crystal  space group  system  functional  remark  result
rutile germanium dioxide  -  point defect Pb_Ge  DD-RSH-CAM  this charge state isn't settled  Pb–O nearest-neighbour bond length for charge +2 1.95 angstrom; off-centre displacement of the Pb atom at charge +2 0.47 angstrom
zirconium silicate  I4₁/amd, No. 141  point defect Pb_Zr  DD-RSH-CAM  this charge state isn't settled  Pb–O nearest-neighbour bond length for charge +2 2.08 angstrom; off-centre displacement of the Pb atom at charge +2 0.27 angstrom; Pb–O nearest-neighbour bond length for charge +1 2.09 angstrom; off-centre displacement of the Pb atom at charge +1 0.15 angstrom; Pb–O nearest-neighbour bond length for charge 0 2.16 angstrom; off-centre displacement of the Pb atom at charge 0 0.00 angstrom
wurtzite beryllium oxide  P6₃mc, No. 186  point defect Pb_Be  HSE06  -  Pb–O nearest-neighbour bond length for charge +2 1.98 angstrom; off-centre displacement of the Pb atom at charge +2 0.05 angstrom; Pb–O nearest-neighbour bond length for charge +1 2.07 angstrom; off-centre displacement of the Pb atom at charge +1 0.02 angstrom; Pb–O nearest-neighbour bond length for charge 0 2.16 angstrom; off-centre displacement of the Pb atom at charge 0 0.07 angstrom
HfSiO4  I41/amd  Pb on Si's site  DD-RSH-CAM  this charge state isn't settled  Pb–O nearest-neighbour bond length for charge -2 2.13 angstrom; off-centre displacement of the Pb atom at charge -2 0.59 angstrom